DFT results

| Formula | Space group | System | Method | Remark | Result |
|---|---|---|---|---|---|
| Sn7GeO16(010) surface | Immm | 4 O termination above Sn7GeO8, from the bulk band edges | HSE06 | - | CBM depth below vacuum 6.13 eV |
| sulvanite-type copper tantalum sulfide(100) surface | - | half a plane of Cu termination above 2 S, from the bulk band edges | HSE06 | - | CBM depth below vacuum 2.33 eV |
| ZnMgSe2 | Cm | N(Se) defect, site 2a at 0.44 0 0.8 | r2SCAN+rVV10 with HSE06 band edges | further charges may be stable | number of unpaired electrons in the 0 charge state 1; number of unpaired electrons in the -1 charge state 0.00 |
| MgCu2SiTe4(001) surface | I-42m | half a plane of Cu termination above 2 Te | r2SCAN+rVV10 | - | Cu surface-atom displacement along the outward normal, referenced to the slab center -1.28 Å |
| BaSi(PO4)2 | C2/m | interstitial O | HSE06 | further charges may be stable | (+/0) CTL above the VBM 1.26 eV; (+/0) CTL below the CBM 6.13 eV; (0/2-) CTL above the VBM 3.38 eV; (0/2-) CTL below the CBM 4.01 eV |
| InGe6Te8 | R-3 | - | r2SCAN+rVV10 | - | calculated monolayer band gap 0.00 eV |
| Pd0.5Mn0.5NiAs | P-62m | random solid solution | r²SCAN | - | enthalpy of mixing 7.8 meV per atom; ΔH_mix/[x(1 − x)] 0.093 eV per shared site; calculated density 8.67 g/cm3; relative volume deviation from Vegard's law -0.4 % |
| HfZrO4 | Pc | La on Hf's site next to W on Hf's site, an ordered alloy | HSE06 | - | metastable (2-/3-) CTL above the VBM 5.04 eV; metastable (2-/3-) CTL below the CBM 0.54 eV |